With B3LYP-D4/C-PCM with no outer waters, we obtain for the dication [Hf(C<sub>10</sub>H<sub>14</sub>N<sub>2</sub>O<sub>8</sub>)(H<sub>2</sub>O)<sub>2</sub>]²⁺ in water (square antiprismatic, singlet, ligand bound by 2 amine N and 4 carboxyl O, protonated at carboxyl O ×2; ligand, in any protonation state: ethylenediaminetetraacetate) a min. Hf–O bond length (ligand carboxyl O) of 2.077 angstrom, a largest distance from Hf to a coordinated carboxyl O atom of 2.246 angstrom, a shortest Hf–N bond length to the ligand's amine N donors of 2.461 angstrom, a longest bond length from Hf to the ligand's amine N of 2.494 angstrom, a shortest Hf–O<sub>w</sub> bond distance of 2.250 angstrom and a d<sub>max</sub>(Hf–OH2) of 2.274 angstrom.